Simulation summary

AlScO3 (space group C2/m) by r²SCAN => electron band mass 1.38 m_0
hexagonal Ag2Ba2CS (space group P-6m2) by GGA-PBEsol => atomic volume 23.0 Å3/atom
rhombohedral Hf5O4N (space group R-3m), on the lattice of Hf5C4N by revTPSS => electronic density of states near the Fermi level (within about 0.2 eV) 0.437 states/eV per atom
orthorhombic CoFeMn2 (space group Pmmm) by LDA => atomic volume 10.4 Å3/atom